Simulation summary

When nitrogen on the oxygen site complexed with nitrogen on the oxygen site in bixbyite In2O3 (charge +2, spin 1, about C2 symmetry, nucleus: O with 4 In at 2.16 to 2.23 Å, 2.83 Å from the atom with the most spin, mean of 2 alike) is calculated with PBEsol on HSE06 geometries, the isotropic hyperfine parameter a for ¹⁷O is -7.38 MHz, the anisotropic part b of the ¹⁷O hyperfine interaction (A∥ = a_iso + 2b) is -1.58 MHz, the ¹⁷O quadrupole coupling constant is 1.03 MHz and the local spin population from Voronoi analysis is 0.032 electrons.